Within MS-B86bl, GaB5P6 in P3m1 (remark: doubtful: it includes the strain energy of another functional's geometry) is found to have a heat of formation of -0.31 eV per atom.

Within SCAN, HfW4Si3C8 in P3m1 (remark: doubtful: it includes the strain energy of another functional's geometry) is found to have a heat of formation of 0.32 eV per atom.

CrTiF5 in Immm was studied in TM (remark: doubtful: it includes the strain energy of another functional's geometry), where its heat of formation equals -2.82 eV per atom.

Ca4TaNbO9 in P3c1 was studied in MACE-MPA-0 (machine-learned potential), where its heat of formation equals -3.16 eV per atom.

Within PET-MAD-S 1.6+D3(BJ) (machine-learned potential), Cs4MgCdGe2 in C2/m is found to have a heat of formation of -0.19 eV per atom.

Within DFT-LDA, Ba2Ag4InSi3 in P-4m2 is found to have a heat of formation of -0.27 eV per atom.

B5PAs2Sb2 in Imm2 was studied in mBEEF, where its heat of formation equals 0.07 eV per atom.

Y2Mn2Ga2B in C2/m was studied in DFT (PBEsol), where its heat of formation equals -0.39 eV per atom.

CuAu3Ag2In4Sn2 in Amm2 was studied in DFT (r2SCAN), where its heat of formation equals -0.11 eV per atom.

Li2TlGaSe2Te2 in P1 was studied in AM05 (remark: doubtful: it includes the strain energy of another functional's geometry), where its heat of formation equals -0.60 eV per atom.

PbTe2 in I4/mcm was studied in r²SCAN-L, where its heat of formation equals -0.29 eV per atom.

Within PBEsol+D3, Ba2SOCl2 in C2 (remark: doubtful: it includes the strain energy of another functional's geometry) is found to have a heat of formation of -2.24 eV per atom.